| compound | symmetry | system | method | remark | result |
|---|---|---|---|---|---|
| trigonal Bi3Te2Se | P3m1, #156 | -4.5% [1-100] uniaxial strain, lateral dimensions fixed | PBE+D3(BJ) | - | mean nearest-neighbour distance 2.994 Å; minimum first-shell distance around Se 2.863 Å; distance from selenium to the furthest atom in its first coordination sphere 3.080 Å |
| monoclinic GeSi3C6 | Cm, #8 | +2.4% equibiaxial strain in (010), other strain components zero | r2SCAN meta-GGA | - | mean nearest-neighbour distance 1.748 Å; minimum first-shell distance around C 1.566 Å; distance from carbon to the furthest atom in its first coordination sphere 1.694 Å |
| orthorhombic HgCdSeTe | Pmm2, #25 | lattice fixed to that of HgZnSeTe | DFT (PBE) | - | mean nearest-neighbour distance 2.651 Å; ⟨d⟩ from the Cd site to its 4 NNs 2.674 Å |
| Mg3CdF8 | Pmmm | on the lattice of Mg3ZnF8 | DFT (PBEsol) | - | mean nearest-neighbour distance 1.946 Å; ⟨d⟩ from the Cd site to its 6 NNs 2.119 Å |
| orthorhombic MnFeNi2P2 | Pmn21, #31 | +2% [100] uniaxial strain, lateral dimensions fixed | DFT (PBE) | - | mean nearest-neighbour distance 2.219 Å; minimum first-shell distance around Mn 2.278 Å; distance from manganese to the furthest atom in its first coordination sphere 2.408 Å |
| orthorhombic TaVO5 | Pnma, #62 | -3.6% equibiaxial strain in (001), other strain components zero | r2SCAN meta-GGA | - | mean nearest-neighbour distance 1.740 Å; minimum first-shell distance around V 1.681 Å; distance from vanadium to the furthest atom in its first coordination sphere 1.703 Å |
| HfGe2SiO8 | Pmmm | +1.5% uniaxial strain along [001], other dimensions held | DFT (PBEsol) | - | mean nearest-neighbour distance 1.883 Å; minimum first-shell distance around O 1.836 Å; distance from oxygen to the furthest atom in its first coordination sphere 2.053 Å |
| CdI2 | - | freestanding sheet | DFT (PBE) | - | mean nearest-neighbour distance 3.035 Å; height difference Δz between the highest and lowest atoms 3.447 Å; lattice parameter a 4.327 Å; ⟨d⟩ from the I site to its 3 NNs 3.035 Å |
| Bi2S3 | - | freestanding sheet, in-plane strain: +1.2%, biaxial | DFT (PBEsol) | - | mean nearest-neighbour distance 2.775 Å; height difference Δz between the highest and lowest atoms 6.504 Å; minimum first-shell distance around S 2.727 Å; distance from sulfur to the furthest atom in its first coordination sphere 2.965 Å |
| MgO | - | freestanding sheet | DFT (PBEsol) | - | mean nearest-neighbour distance 1.985 Å; height difference Δz between the highest and lowest atoms 0.000 Å; lattice parameter a 2.807 Å; ⟨d⟩ from the Mg site to its 4 NNs 1.985 Å |
| monoclinic Pb2ZrHfO6 | Cm, #8 | lattice fixed to that of Pb2ZrTiO6 | DFT (PBE) | - | mean nearest-neighbour distance 2.092 Å; ⟨d⟩ from the Hf site to its 4 NNs 2.017 Å |
| trigonal Tl2As2SnS6 | P-3, #147 | +2.4% equibiaxial strain in (0001), other strain components zero | r2SCAN meta-GGA | - | mean nearest-neighbour distance 2.486 Å; minimum first-shell distance around S 2.267 Å; distance from sulfur to the furthest atom in its first coordination sphere 2.267 Å |
| Ru2Co2Zn2SiGe | P-4m2 | +4.5% shear strain between [100] and [001] | DFT (PBEsol) | - | mean nearest-neighbour distance 2.431 Å; minimum first-shell distance around Co 2.394 Å; distance from cobalt to the furthest atom in its first coordination sphere 2.955 Å |
| Cd2NF | R-3m | +1.5% uniaxial strain along [0001], other dimensions held | DFT (PBEsol) | - | mean nearest-neighbour distance 2.372 Å; minimum first-shell distance around F 2.563 Å; distance from fluorine to the furthest atom in its first coordination sphere 2.563 Å |
| Hf2Ti3N5 | C2/m | -2.4% biaxial strain in the (001) plane, other dimensions held | DFT (PBEsol) | - | mean nearest-neighbour distance 2.096 Å; minimum first-shell distance around Ti 2.067 Å; distance from titanium to the furthest atom in its first coordination sphere 2.158 Å |
| tetragonal Pb3SnTe4 | P4/mmm, #123 | +2.4% equibiaxial strain in (001), other strain components zero | DFT (PBE) | - | mean nearest-neighbour distance 3.259 Å; minimum first-shell distance around Sn 3.231 Å; distance from tin to the furthest atom in its first coordination sphere 3.341 Å |
| monoclinic MgSnSi2O7 | C2, #5 | shear strain of +2.25% between the [001] and [010] directions | DFT (PBE) | - | mean nearest-neighbour distance 1.715 Å; minimum first-shell distance around O 1.620 Å; distance from oxygen to the furthest atom in its first coordination sphere 1.658 Å |
| GaAsSe2Te | - | freestanding sheet | DFT (PBEsol) | - | mean nearest-neighbour distance 2.662 Å; height difference Δz between the highest and lowest atoms 6.286 Å; lattice parameter a 3.806 Å; ⟨d⟩ from the Ga site to its 6 NNs 2.647 Å |
| orthorhombic InAl2P3 | Pmm2, #25 | -3.6% equibiaxial strain in (010), other strain components zero | DFT (PBE) | - | mean nearest-neighbour distance 2.358 Å; minimum first-shell distance around Al 2.319 Å; distance from aluminum to the furthest atom in its first coordination sphere 2.363 Å |
| ScBCO | - | freestanding sheet, lattice fixed to that of GaBCO | DFT (PBEsol) | - | mean nearest-neighbour distance 1.773 Å; height difference Δz between the highest and lowest atoms 3.146 Å; ⟨d⟩ from the Sc site to its 4 NNs 1.973 Å |
| rhombohedral Sr5Al9 | R-3m, #166 | +2% equibiaxial strain in (0001), other strain components zero | DFT (PBE) | - | mean nearest-neighbour distance 2.996 Å; minimum first-shell distance around Al 2.726 Å; distance from aluminum to the furthest atom in its first coordination sphere 3.497 Å |
| hexagonal Ta4Ru2C3N3 | P-62m, #189 | lattice fixed to that of Ta4Nb2C3N3 | DFT (PBEsol) | - | mean nearest-neighbour distance 2.208 Å; ⟨d⟩ from the Ru site to its 6 NNs 2.292 Å |
| orthorhombic Ge2N2O | Cmc21, #36 | - | DFT (PBEsol) | doubtful | mean nearest-neighbour distance 1.790 Å; minimum first-shell distance around Ge 1.766 Å |
| orthorhombic ZrTaTi2Si4 | Cmmm, #65 | +1% [100] uniaxial strain, lateral dimensions fixed | DFT (PBEsol) | - | mean nearest-neighbour distance 2.630 Å; minimum first-shell distance around Ti 2.642 Å; distance from titanium to the furthest atom in its first coordination sphere 2.917 Å |
| Ge2SeTe | - | sheet, +2% uniaxial strain in its plane, at right angles to a shortest lattice vector, other dimensions held | r²SCAN+rVV10 | - | mean nearest-neighbour distance 2.612 Å; height difference Δz between the highest and lowest atoms 8.750 Å; minimum first-shell distance around Te 2.759 Å |
| ZnCu2O3 | - | freestanding sheet | DFT (PBE) | - | mean nearest-neighbour distance 1.961 Å; height difference Δz between the highest and lowest atoms 0.396 Å; lattice parameter a 5.554 Å; unit-cell edge length b 16.61 Å; ⟨d⟩ from the Cu site to its 4 NNs 1.954 Å |
| CuAu-ordered InGaSb2 | - | shear strain of +5.4% between the [110] and [001] directions | DFT (PBEsol) | - | mean nearest-neighbour distance 2.689 Å; minimum first-shell distance around In 2.786 Å; distance from indium to the furthest atom in its first coordination sphere 2.818 Å |
| Fe2AlB2 MAB phase | - | +1% equibiaxial strain in (100), other strain components zero | DFT (PBE) | - | mean nearest-neighbour distance 2.021 Å; minimum first-shell distance around Al 2.299 Å; distance from aluminum to the furthest atom in its first coordination sphere 2.299 Å |
| CuAu-ordered GaAlAs2 | P-4m2, #115 | +2% equibiaxial strain in (001), other strain components zero | DFT (PBE) | - | mean nearest-neighbour distance 2.516 Å; minimum first-shell distance around Ga 2.526 Å; distance from gallium to the furthest atom in its first coordination sphere 2.526 Å |
| monoclinic InVN2Cl2 | Cm, #8 | -3% equibiaxial strain in (100), other strain components zero | PBE+D3(BJ) | - | mean nearest-neighbour distance 2.050 Å; minimum first-shell distance around N 1.642 Å; distance from nitrogen to the furthest atom in its first coordination sphere 2.109 Å |
| trigonal SnSSe | P3m1, #156 | lattice fixed to that of MoSSe | PBE+D3(BJ) | - | mean nearest-neighbour distance 2.655 Å; ⟨d⟩ from the Sn site to its 6 NNs 2.703 Å |
| orthorhombic PbTiGe2 | Pmm2, #25 | lattice fixed to that of PbSiGe2 | DFT (PBEsol) | - | mean nearest-neighbour distance 2.506 Å; ⟨d⟩ from the Ti site to its 4 NNs 2.578 Å |